r2SCAN predicts that beta-TaON (space group P21/c) (temperature: 300) has a lattice thermal conductivity along [001] at 300 K obtained by solving the BTE with r2SCAN force constants of 23.73 W/m-K. r2SCAN+rVV10 predicts that ordered Ga<sub>0.5</sub>Al<sub>0.5</sub>Sb (space group I-42d, #122) (temperature: 300) has a lattice thermal conductivity along [001] at 300 K obtained by solving the BTE with r2SCAN force constants of 40.12 W/m-K. r2SCAN predicts that In2Ge2O7 (space group Fd-3m) (temperature: 300) has a lattice thermal conductivity along [001] at 300 K obtained by solving the BTE with r2SCAN force constants of 2.60 W/m-K. r2SCAN+rVV10 predicts that MgZn3Sb4 (space group Pc) (temperature: 300) has a lattice thermal conductivity along [001] at 300 K obtained by solving the BTE with r2SCAN force constants of 1.72 W/m-K. r2SCAN+rVV10 gives ordered KAl<sub>2</sub>Ge<sub>0.5</sub>Si<sub>0.5</sub>As (space group P3m1, #156) (temperature: 300) a lattice thermal conductivity along [001] at 300 K obtained by solving the BTE with r2SCAN force constants of 1.93 W/m-K. r2SCAN predicts that Lu<sub>2</sub>WO<sub>6</sub> (space group P2/c, #13) (temperature: 300) has a lattice thermal conductivity along [001] at 300 K obtained by solving the BTE with r2SCAN force constants of 5.25 W/m-K. r2SCAN gives ordered Sr<sub>0.5</sub>Ca<sub>0.5</sub>TiPd<sub>2</sub>Sb<sub>2</sub> (space group I-4, #82) (temperature: 300) a lattice thermal conductivity along [001] at 300 K obtained by solving the BTE with r2SCAN force constants of 2.54 W/m-K. r2SCAN predicts that Rb<sub>9</sub>In<sub>4</sub>As<sub>7</sub> (space group P-1, #2) (temperature: 300) has a lattice thermal conductivity along [001] at 300 K obtained by solving the BTE with r2SCAN force constants of 0.35 W/m-K.